Calculated properties

We ran DD-PBE0 on HSE06 geometries on Ba on Hf's site next to Ta on Hf's site in monoclinic HfO2 (P21/c) (charge -2, spin 1/2, about C1 symmetry) and found that its spin population summed over all Ba atoms is 0.00 electrons, its spin population summed over all Hf atoms is 0.08 electrons, its spin population summed over all O atoms is 0.26 electrons and its spin population summed over all Ta atoms is 0.66 electrons.